Computed values

With r2SCAN+rVV10, we obtain for the band of the C-C stretch of CH2 bonded to C and N (mixed with the Si-O stretch of OH bonded to Si; one mode per cell) at the reacting site after the step O-H* + SiMe3(NC4H8) → O-SiMe2(NC4H8)* + CH4 on SiO2 (amorphous, surface OH: 4.1 nm⁻²) (1.5 nm² cell) (remark: such values missed their lab check in r2SCAN+rVV10; one small patch, and a learned potential made the glass; the product may have lower forms) a ν̃_harm of 932 cm⁻¹. With r2SCAN on HSE06 geometries, we obtain for Sc on Al's site next to a vacancy of N in wurtzite AlN in P63mc (charge +2, spin 1/2, about Cs symmetry, nucleus: Al with 3 N at 1.82 to 1.84 Å, 3.25 Å from the atom with the most spin, mean of 2 alike) (remark: the isotropic part lacks core polarization) a ²⁷Al isotropic hyperfine coupling constant of 59.4 MHz and a b(²⁷Al) = (A∥ − A_iso)/2 of 12.7 MHz. Calculations on Be-doped GaAlAs2 (P-4m2, 1.4×10²¹ cm⁻³, 12.5% of Al sites substituted) (ordered alloy, periodic array of neutral dopants, at the undoped r2SCAN lattice, no spin-orbit coupling) with r2SCAN meta-GGA (remark: not checked against measurements) yield a Fermi level depth below the valence band maximum (undoped host, rigid-band approximation, same hole concentration) of 0.287 eV and a D(EF) for rigid bands of the pure host at matched hole density of 7.6e+21 per eV per cm³. Calculations on gaseous Cr(CO)4(CNMe)⁺ (cation of: tetracarbonyl(methyl isocyanide)chromium) with ωB97M-V//ωB97X-D3(BJ) (remark: a ground state's spin is unsure) yield a multiplicity of the most stable spin state of 4. Calculations on the ligand transfer F* + AlCl(CH3)2 → CH3* + AlFCl(CH3), which hands CH3 to a top Zr atom (originally bonded to 5 F and 3 O; already with 1 CH3 in place of as many F) on F-terminated m-ZrO2(-111) (18.0 F nm⁻²) (1.33 nm² cell) with rev-vdW-DF2//r2SCAN+rVV10 (remark: not checked against measurements; the starting surface has a lower form; the surface is metastable, as it has a lower form) yield an adsorption energy of the reactant in the initial state, negative when bound of -1.25 eV and a reaction energy at infinite separation of both reactants and products of 0.69 eV. With HSE06 hybrid DFT, we obtain for F on N's site next to In on Ga's site in wurtzite GaN in P63mc (in its lowest form at each charge) (remark: not checked against measurements) a charge-state +2 relaxation volume, Fermi level pinned to the valence band edge of 13.2 Å^3, a ΔV_rel (q = +2, EF = EC) of 25.4 Å^3, a gradient of formation energy against tensile biaxial strain, (001) plane, charge +2, p-type limit (EF at VBM) of -302 meV/%, a lowest slope of formation energy vs. tensile strain among defect orientations, uniaxial stress along [100], charge +2, Fermi level at the valence band maximum of -118 meV/% and a max. dE_f/dε over orientations (uniaxial stress ∥ [100], tensile ε > 0, q = +2, EF = E_VBM) of -95 meV/%. Calculations on an O atom (bonded to H and C, and to Hf of the surface; donating an H bond to O) of intact adsorbed MeOH on clean amorphous HfO2 surface (coverage 0.84 per nm²) with HSE06 ΔSCF on r2SCAN+rVV10 geometries (remark: its lab check passed, but had no case like this; one small patch, and a learned potential made the glass; at best metastable, as a reacted form is lower) yield an O 1s binding energy (referenced to the vacuum level of the adsorbate-free surface, calibrated to one measured line) of 538.90 eV and a binding energy offset of the oxygen 1s photoemission peak from the substrate's own peak of 3.28 eV. With HSE06 ΔSCF on r2SCAN+rVV10 geometries, we obtain for an F atom (bonded to Mo; one of 5 alike) of intact adsorbed MoF6 on OH- and NH-covered beta-phase Si3N4(0001) (6.0 and 6.0 per nm², respectively) (coverage 0.67 per nm²) (remark: not checked against measurements; the surface is metastable, as it has a lower form; a bond of the surface opens; less sure, as electrons probably drifted into a level that the hole pulls down) an EB(F 1s) − EB(F 1s, F bonded to Mo in MoF6 gas) of -3.02 eV. With r2SCAN meta-GGA, we obtain for an O atom (bonded to 2 In and 2 Zn; 3.56 Å from the defect) at interstitial H (charge +1; as a hydroxyl; nearest metals Ga at 2.4 Å, In at 2.6 Å, Zn at 2.9 Å, In at 3.1 Å and In at 3.2 Å) in amorphous In-Ga-Zn oxide (In:Ga:Zn = 5:1:6) (remark: not checked against measurements; a learned potential made the glass; without the cell's charged background, about 0.2 eV higher per unit of positive charge; with the core hole its sign may differ) an O 1s XPS binding energy shift (initial-state approximation) referenced to the mean of all O sites in the defect-free film of 0.21 eV and an initial-state contribution to the O 1s binding energy shift, referenced to the same atom with no defect present of -0.03 eV. With rev-vdW-DF2, we obtain for the step cyclo[CH(SiH)CHCHCHCH]* → (C5H5)* + SiH* on Mo/Si-terminated tetragonal MoSi2(110) a r(Si···C) of the scissile bond in the transition structure of 2.43 Å, a ν‡ (magnitude of the imaginary frequency, fixed slab) of 140 cm⁻¹, a transition-state net Bader charge of the adsorbate of -0.93 e and a ZPE correction to the forward barrier of -0.03 eV. Calculations on the band of the bend of GeH bonded to three Ge (2 modes per cell) at the reacting site after the step AsH3(g) → AsH2* + H* (at the two atoms of one dimer (bare Ge and bare Ge)) on clean Si(001)-2×1, with its top two layers of Ge (2.4 nm² cell) with GGA-PBEsol (remark: not checked against measurements; the product may have lower forms) yield an absolute IR intensity A per cell (E-field perpendicular to the surface) of 0.6 km/mol. Calculations on aqueous Ta-O scission with HF as the etching species (TaO(OH)2-OTaO(OH)2 cluster for Ta2O5) (2 further explicit waters, etchant at 1 mol/L, an alternative to the lowest path found, a path on which the metal first binds the new group) with ωB97M-V/C-PCM//B3LYP-D4 (remark: this method missed its lab check; the metal has fewer neighbors than in many solids, so may react far more easily than its film; the metal may hold too few waters; ωB97M-V's barriers on metals are below measured ones; forms with a further bridge, which can be much lower, were left out) yield an effective activation Gibbs energy at 25 °C (maximum rise above the lowest preceding minimum, reactants included) of 90.8 kJ mol⁻¹. With r2SCAN with semicore states, we obtain for an O atom (bonded to 1 Ga and 2 Zn at 1.81 to 1.95 Å) in amorphous ternary oxide containing gallium and zinc in a mole ratio of 2 to 1 (defect-free, quenched sample 7) (remark: such values missed their lab check; a learned potential made the glass; the sign means little, as η is near 1) a C_Q (e²qQ/h) of ¹⁷O of -3.91 MHz. With harmonic transition-state theory on RPBE//rev-vdW-DF2, we obtain for the reaction CCHCHCHCO* → CCHCHCHC* + O* on Rh(100) a log10(kf/s⁻¹) at 200 °C of 4.6, a log10(kf/s⁻¹) at 300 °C of 6.1, a log10(kf/s⁻¹) at 400 °C of 7.2 and a log10(k_rev/s⁻¹) at 300 °C, per site at unit coverages of 5.0. With HSE06 on r2SCAN geometries, we obtain for an O atom (bonded to 2 In and 2 Ga; to 1 In and 2 Ga without the defect; 2.80 Å from the defect) at an O vacancy holding one H (charge +1; as H on metal; the missing O was bonded to 1 In and 2 Ga; nearest metals Ga at 2.1 Å, In at 2.5 Å, Ga at 2.6 Å, Ga at 3.2 Å and Ga at 3.4 Å) in amorphous InGaZnO_x (In/Ga/Zn molar ratio 1/4/1) (remark: such values missed their lab check; a learned potential made the glass) a C_Q (e²qQ/h) of ¹⁷O of 2.37 MHz. With PBEsol ΔSCF on HSE06 geometries, we obtain for a Hf atom (bonded to 7 O at 2.02 to 2.31 Å; 6.5 Å from the defect's centre; 4.1 Å into the monoclinic HfO2 from the interface) at interstitial H (charge +1; 0.2 Å into the monoclinic HfO2 from the interface) in a stack of (001)-oriented monoclinic HfO2 on amorphous SiO2 (remark: atoms' shifts narrowly missed their lab check; one small model of the interface; the frozen core made Hf's shifts 21% too large in test molecules) a Hf 4f core-electron binding energy (CEBE) minus its mean inside the monoclinic HfO2 without the defect of 0.09 eV, an initial-state term of ΔEB(Hf 4f) relative to the mean EB inside defect-free monoclinic HfO2 of 0.08 eV and a final-state (screening) contribution to the Hf 4f binding-energy shift with respect to the mean peak position inside the monoclinic HfO2 without the defect of 0.01 eV. Calculations on N_Se–Nb_W in 2H-tungsten diselenide (2H polytype, at the measured lattice, charge 0, atom: Nb with 1 N at 2.02 Å and 5 Se at 2.58 to 2.62 Å, part of the defect) with r2SCAN ΔSCF (remark: such values missed their lab check, which had only other elements) yield a Nb 3d core-level shift with respect to Nb_W in the -1 charge state of 0.53 eV, a Nb 3d BE shift due to initial-state effects, relative to the Nb-on-W defect at q = -1 of 0.56 eV and a final-state contribution to the Nb 3d core-level shift relative to Nb on the W site in charge state -1 of -0.03 eV. With r2SCAN on r2SCAN+rVV10 geometries, we obtain for one CH4 molecule in glassy GeSe2 (at one cell's lowest site, centred 3.45 Å from the nearest atom of the undisturbed glass, closest contact H to Se 2.98 Å) (remark: not checked against measurements; a learned potential made the glass) a solution energy E_sol (gas-phase reference, negative = bound) of -0.05 eV. With transition-state theory with Eckart tunneling on r2SCAN-D4//ωB97X-D3(BJ), we obtain for the gas-phase abstraction Ti(CH3)Cl3 + OH → Ti(CH2)Cl3 + H2O (remark: not checked against measurements) a log₁₀ of the rate coefficient in cm³ molecule⁻¹ s⁻¹ at 100 °C in the high-pressure limit of -9.6, a log₁₀ of the rate coefficient in cm³ molecule⁻¹ s⁻¹ at 200 °C in the high-pressure limit of -10.0, a log₁₀ of the rate coefficient in cm³ molecule⁻¹ s⁻¹ at 300 °C in the high-pressure limit of -10.3 and a log₁₀ of the rate coefficient in cm³ molecule⁻¹ s⁻¹ at 400 °C in the high-pressure limit of -10.6. Calculations on O_i near the SiO2/4H-SiC(11-20) interface (1.4 Å into the 4H-SiC from interface 1, bonded to 2 Si at charge +2, bonded to 3 Si at charge -2) with TASK (remark: one site in one model; one charge is only metastable; includes a wider rearrangement of the stack; its rebonding leaves an atom further out short of a bond; the defect moves or rebonds away from this site; the same calculation in HSE06 missed its lab check) yield a position of the +2/+1 charge transition level relative to the valence-band maximum of 4H-SiC of -0.40 eV. With r2SCAN+rVV10//rev-vdW-DF2, we obtain for the reaction Al(CH3CH(CH2)CH3)(hfac)* → Al(hfac)* + CH3CH(CH2)CH3* on Al/Cu-terminated θ-CuAl2(101) (hfac: hexafluoroacetylacetonate) (remark: the same calculation in rev-vdW-DF2 missed its lab check) a forward barrier Ea,fwd, referenced to the adsorbed reactant of 0.76 eV. With r2SCAN meta-GGA, we obtain for tantalum nitride in No. 189 (ε-phase structure, in shear on (11-20) along [0001], other stresses relaxed) a shortest interatomic distance d(Ta–N) at the highest stress for pairs that were neighbours before straining of 2.04 Å and a d_max(Ta–N) at peak stress over pairs that are neighbors at zero strain of 2.48 Å. Calculations on a Ga atom (neighbours O at 1.89, 1.90, 1.93 and 2.25 Å; H at 1.62 Å; nearest metal Zn at 2.91 Å; 1.62 Å from the defect) at an O vacancy holding two H (charge 0; as two H on metals; the missing O was bonded to 2 Ga and 1 Zn; nearest metals Ga at 1.7 Å, Zn at 2.6 Å, Ga at 2.6 Å, Ga at 3.1 Å and Ga at 3.1 Å) in amorphous In-Ga-Zn oxide (In:Ga:Zn = 1:2:1) with r2SCAN meta-GGA (remark: such values missed their lab check; a learned potential made the glass; includes a lasting rearrangement of the glass) yield a ⁷¹Ga QCC (C_Q) of 25.6 MHz and a quadrupolar asymmetry of 0.39. Calculations on a Pt_Ti center in rutile (titanium dioxide) (net spin 1 μB at charge -1 and 0 μB at charge -2) with DD-r2SCAN (remark: the spin is unsure; depends on the cell's size; such values missed their lab check) yield an E_rel (q = -1, from the q = -2 geometry) of 0.40 eV, a Huang–Rhys factor S for relaxation in charge state -1 from the geometry of charge state -2 of 5.9, an effective phonon energy at charge -1, -1/-2 configuration coordinate of 44 meV, an E_rel (q = -2, from the q = -1 geometry) of 0.36 eV, a Huang–Rhys factor S for relaxation in charge state -2 from the geometry of charge state -1 of 5.3 and an effective phonon energy at charge -2, -1/-2 configuration coordinate of 41 meV. With DD-r2SCAN, we obtain for a Sn_Zn center in zinc telluride (in its lowest form at each charge) (remark: not checked against measurements) a trap level Et − Ev (+/0) of 1.15 eV, a dε(+1/0)/dP, referenced to the VBM of 19 meV/GPa and a pressure coefficient of the energy separation from the (+1/0) level up to the CBM of 87 meV/GPa. Calculations on a Ga atom (bonded to 5 O at 1.90 to 1.96 Å) (the higher in coupling of 2 such) in amorphous ternary oxide containing gallium and zinc in a mole ratio of 5 to 1 (defect-free, quenched sample 4) with LAK on r2SCAN geometries (remark: such values missed their lab check; a learned potential made the glass) yield a ⁷¹Ga QCC (C_Q) of 19.4 MHz. Calculations on the reaction Si-O + H2 → Si-H + H-O of one molecule with one Si-O bond in non-crystalline SiOₓ of composition x = 1.75 (Si40O70 cell) (at one 1.61 Å bond picked as typical, with the attacked Si bonded to 4 O, and the leaving O to 2 Si at an angle of 123° to the bond) with r2SCAN+rVV10 (remark: this method missed its lab check on reaction energies; the glass is a bond-switching model) yield a reaction free energy ΔG (T = 25 °C, p = 1 bar for each gas) of 2.51 eV, a reaction free energy ΔG (T = 400 °C, p = 1 bar for each gas) of 2.97 eV and a reaction free energy ΔG (T = 900 °C, p = 1 bar for each gas) of 3.58 eV. Calculations on the gas-phase dissociative ionization e⁻ + As(NEtMe)2(OH) → As(NEtMe)2 + OH⁺ + 2 e⁻ with B2GP-PLYP-D3(BJ)//ωB97X-D3(BJ) (remark: not checked against measurements) yield a thermodynamic energy threshold E_thr at 0 K of 16.56 eV. Calculations on the step in which adsorbed MoO2I2 and adsorbed Si react to give adsorbed MoO2I and adsorbed SiI on Mo(111) with optB88-vdW//rev-vdW-DF2 (remark: the same calculation in rev-vdW-DF2 missed its lab check; a bond is so stretched that an adsorbate may be little more than its pieces; no saddle, and the path may rise further; a reactant or product has no intact minimum) yield a forward barrier on the proposed reaction coordinate, measured from the reactants adsorbed apart from each other of 1.27 eV. Calculations on an Au_i center in α-gallium oxide in No. 167 with HSE06 hybrid DFT (remark: the guest may have taken a host atom's site; this charge state isn't settled) yield a shortest Au–O bond length, q = +5 of 1.97 Å, a shortest Au–O bond length, q = +4 of 1.97 Å, a shortest Au–O bond length, q = +3 of 1.97 Å and a shortest Au–O bond length, q = +2 of 2.06 Å. With HSE06 on r2SCAN+rVV10 geometries, we obtain for zinc- and titanium-codoped wurtzite AlN, with 16.7% and 16.7% of cation sites occupied, respectively ((0001) film at -1% biaxial strain, one quasi-random Al32Zn8Ti8N48 cell, lowest unconstrained path found for polarization reversal in 48 formula units) (remark: not checked against measurements) a barrier height for polarization switching of 84.9 meV per formula unit. With r2SCAN+rVV10, we obtain for the reaction Si-O + H2 → Si-H + H-O of one molecule with one Si-O bond in glassy Zn2SiO4 (at one 1.6 Å bond picked for a low transition state, with the attacked Si bonded to 4 O, and the leaving O to 1 Si and 1 Zn at an angle of 109° to the bond) (remark: a learned potential made the glass; other bonds change too; reducing the cations instead may be far more favourable) a ΔE_ZPE for the reaction (starting from the free gas and the empty glass) of 0.27 eV.